Calculated properties

Task: estimate the G0W0+BSE result for AgLiWO4 in I-4 (in the NaLiWO4 lattice).
Answer: E_b (lowest direct exciton) 1.583 eV, energy of the first bright exciton 4.137 eV and real part of the complex refractive index at 589 nm with excitonic effects 1.828

Task: estimate the HSE06+BSE result for CsRb2BiO4 in I-42m.
Answer: E_b (lowest direct exciton) 2.182 eV and energy of the first bright exciton 1.996 eV